DFT results

At the r2SCAN+rVV10 level, Rh$_3$Te$_8$ (R-3) shows a per-atom electron population of the occupied Rh(4d) states of 8.3, a normalized first moment of the occupied Rh 4d projected density of states about E$_F$ of -3.20 eV, a per-atom electron population of the occupied Te(5s) states of 1.9, a normalized first moment of the occupied Te 5s projected density of states about E$_F$ of -12.02 eV, a per-atom electron population of the occupied Te(5p) states of 4.0 and a normalized first moment of the occupied Te 5p projected density of states about E$_F$ of -3.86 eV.

According to r2SCAN+rVV10, Ba$_4$GaI$_2$Br (P2/m) has a per-atom electron population of the occupied Ba(5p) states of 6.0, a normalized first moment of the occupied Ba 5p projected density of states about E$_F$ of -14.66 eV, a per-atom electron population of the occupied Ga(4s) states of 1.7, a normalized first moment of the occupied Ga 4s projected density of states about E$_F$ of -5.21 eV, a per-atom electron population of the occupied Ga(4p) states of 3.6 and a normalized first moment of the occupied Ga 4p projected density of states about E$_F$ of -0.54 eV.

According to r2SCAN+U, SrCo$_2$(AsO$_4$)$_2$ (P-1) has a per-atom electron population of the occupied O(2p) states of 5.1 and an occupied O 2p band centre relative to the VBM of -3.18 eV.

At the r²SCAN level, ordered YMg$_{0.8}$Zn$_{0.2}$ (P4/mmm) shows a per-atom electron population of the occupied Y(4d) states of 2.5, a normalized first moment of the occupied Y 4d projected density of states about E$_F$ of -1.18 eV, a per-atom electron population of the occupied Zn(3d) states of 9.9 and a normalized first moment of the occupied Zn 3d projected density of states about E$_F$ of -7.07 eV.

At the r²SCAN level, RaSi$_7$N$_{10}$ (Pc) shows a per-atom electron population of the occupied Si(3p) states of 1.1, an occupied Si 3p band centre relative to the VBM of -5.02 eV, a per-atom electron population of the occupied N(2p) states of 4.6 and an occupied N 2p band centre relative to the VBM of -3.54 eV.

At the r²SCAN level, Hf4C2BiTe (P-6m2) shows a per-atom electron population of the occupied Hf(5d) states of 3.0, a per-atom electron population of the occupied C(2p) states of 3.4, a normalized first moment of the occupied C 2p projected density of states about E$_F$ of -3.90 eV, a per-atom electron population of the occupied Bi(6s) states of 1.7, a normalized first moment of the occupied Bi 6s projected density of states about E$_F$ of -11.76 eV and a per-atom electron population of the occupied Bi(6p) states of 3.5.

At the r2SCAN+rVV10 level, ordered SnBr$_{0.5}$Cl$_{1.5}$ (C2/m) shows a per-atom electron population of the occupied Sn(5s) states of 1.9, an occupied Sn 5s band centre relative to the VBM of -4.44 eV, a per-atom electron population of the occupied Sn(5p) states of 1.4, a per-atom electron population of the occupied Br(4p) states of 5.3, an occupied Br 4p band centre relative to the VBM of -1.87 eV and a per-atom electron population of the occupied Cl(3p) states of 5.4.

According to r²SCAN, CaAlSiO$_4$(OH) (P2$_1$2$_1$2$_1$) has a per-atom electron population of the occupied O(2p) states of 5.2 and an occupied O 2p band centre relative to the VBM of -2.59 eV.

According to r²SCAN, Sc$_2$NiPdSb$_2$ (Pm) has a per-atom electron population of the occupied Sb(5s) states of 1.6, an occupied Sb 5s band centre relative to the VBM of -10.34 eV, a per-atom electron population of the occupied Sb(5p) states of 3.9 and an occupied Sb 5p band centre relative to the VBM of -3.60 eV.

At the r²SCAN level, K2RbAsO4 (No. 121) shows a per-atom electron population of the occupied Rb(4p) states of 6.0, an occupied Rb 4p band centre relative to the VBM of -9.68 eV, a per-atom electron population of the occupied K(3p) states of 6.0, an occupied K 3p band centre relative to the VBM of -11.61 eV, a per-atom electron population of the occupied As(4s) states of 0.5 and an occupied As 4s band centre relative to the VBM of -7.09 eV.

According to r²SCAN, Ba$_3$Zn$_3$In$_8$ (Immm) has a per-atom electron population of the occupied Ba(5p) states of 5.9, a normalized first moment of the occupied Ba 5p projected density of states about E$_F$ of -13.81 eV, a per-atom electron population of the occupied Zn(3d) states of 10, a normalized first moment of the occupied Zn 3d projected density of states about E$_F$ of -7.41 eV, a per-atom electron population of the occupied In(5s) states of 1.3 and a normalized first moment of the occupied In 5s projected density of states about E$_F$ of -5.44 eV.

At the r²SCAN level, Nb$_2$Cr$_4$Ge$_3$C$_3$ (C2/c) shows a per-atom electron population of the occupied Nb(4d) states of 4.1, a normalized first moment of the occupied Nb 4d projected density of states about E$_F$ of -3.75 eV, a per-atom electron population of the occupied Cr(3d) states of 5.1, a normalized first moment of the occupied Cr 3d projected density of states about E$_F$ of -2.74 eV, a per-atom electron population of the occupied Ge(4s) states of 1.4 and a normalized first moment of the occupied Ge 4s projected density of states about E$_F$ of -9.23 eV.

According to r2SCAN+rVV10, C$_{17}$H$_{17}$N$_3$O$_2$ (P-1) has a per-atom electron population of the occupied N(2p) states of 2.8 and an occupied N 2p band centre relative to the VBM of -5.59 eV.

According to r2SCAN+U, pyrochlore manganese pyroantimonate has a per-atom electron population of the occupied Mn(3d) states of 5.1, an occupied Mn 3d band centre relative to the VBM of -2.73 eV, a per-atom electron population of the occupied Sb(5s) states of 0.6, an occupied Sb 5s band centre relative to the VBM of -10.24 eV, a per-atom electron population of the occupied Sb(5p) states of 1.1 and an occupied Sb 5p band centre relative to the VBM of -6.85 eV.

According to r²SCAN, Mg$_3$Rh$_2$Pt (Cmmm) has a per-atom electron population of the occupied Rh(4d) states of 8.9, a normalized first moment of the occupied Rh 4d projected density of states about E$_F$ of -1.74 eV, a per-atom electron population of the occupied Pt(5d) states of 9.4 and a normalized first moment of the occupied Pt 5d projected density of states about E$_F$ of -3.11 eV.

According to r²SCAN, Zn$_4$Ta$_2$O$_9$ (Pbcn) has a per-atom electron population of the occupied Zn(3d) states of 9.9, an occupied Zn 3d band centre relative to the VBM of -4.44 eV, a per-atom electron population of the occupied Ta(5d) states of 2.3, an occupied Ta 5d band centre relative to the VBM of -3.96 eV, a per-atom electron population of the occupied O(2p) states of 5.1 and an occupied O 2p band centre relative to the VBM of -2.85 eV.

At the r2SCAN+rVV10 level, Na$_4$SnTe$_4$ (P2$_1$2$_1$2$_1$) shows a per-atom electron population of the occupied Sn(5s) states of 1.3, an occupied Sn 5s band centre relative to the VBM of -7.66 eV, a per-atom electron population of the occupied Sn(5p) states of 2.3, a per-atom electron population of the occupied Te(5s) states of 1.8, an occupied Te 5s band centre relative to the VBM of -10.21 eV and a per-atom electron population of the occupied Te(5p) states of 4.8.

According to r2SCAN+U, Sr$_2$LaMn$_2$O$_7$ (I4mm) has a per-atom electron population of the occupied O(2p) states of 5.1 and a normalized first moment of the occupied O 2p projected density of states about E$_F$ of -3.43 eV.

According to r2SCAN+rVV10, BaHgGa$_2$Cl$_8$ (R-3) has a per-atom electron population of the occupied Ba(5p) states of 6.0, an occupied Ba 5p band centre relative to the VBM of -13.15 eV, a per-atom electron population of the occupied Hg(5d) states of 10, an occupied Hg 5d band centre relative to the VBM of -3.85 eV, a per-atom electron population of the occupied Ga(4s) states of 0.8 and an occupied Ga 4s band centre relative to the VBM of -9.74 eV.

At the r²SCAN level, the calcium lanthanum ruthenium oxide Ca2LaRuO6 (No. 2) shows a per-atom electron population of the occupied O(2p) states of 5.0 and an occupied O 2p band centre relative to the VBM of -2.53 eV.

At the r²SCAN level, Ta$_3$AlB$_8$ (P6/mmm) shows a per-atom electron population of the occupied Ta(5d) states of 3.9, a normalized first moment of the occupied Ta 5d projected density of states about E$_F$ of -4.80 eV, a per-atom electron population of the occupied Al(3p) states of 1.4, a normalized first moment of the occupied Al 3p projected density of states about E$_F$ of -8.98 eV, a per-atom electron population of the occupied B(2p) states of 2.6 and a normalized first moment of the occupied B 2p projected density of states about E$_F$ of -6.51 eV.

At the r2SCAN+rVV10 level, C$_{16}$H$_{14}$N$_2$O$_2$ (P-1) shows a per-atom electron population of the occupied N(2p) states of 3.4 and an occupied N 2p band centre relative to the VBM of -3.76 eV.

According to r2SCAN+U, VSiO(PO$_4$)$_2$ (P4/ncc) has a per-atom electron population of the occupied V(3d) states of 3.0, an occupied V 3d band centre relative to the VBM of -3.06 eV, a per-atom electron population of the occupied Si(3p) states of 0.9, an occupied Si 3p band centre relative to the VBM of -8.20 eV, a per-atom electron population of the occupied P(3p) states of 1.1 and an occupied P 3p band centre relative to the VBM of -7.26 eV.

At the r²SCAN level, HfCoRh$_4$Zn$_2$ (P4/mmm) shows a per-atom electron population of the occupied Hf(5d) states of 3.0, a normalized first moment of the occupied Hf 5d projected density of states about E$_F$ of -3.19 eV, a per-atom electron population of the occupied Co(3d) states of 7.4, a normalized first moment of the occupied Co 3d projected density of states about E$_F$ of -3.50 eV, a per-atom electron population of the occupied Rh(4d) states of 8.5 and a normalized first moment of the occupied Rh 4d projected density of states about E$_F$ of -2.60 eV.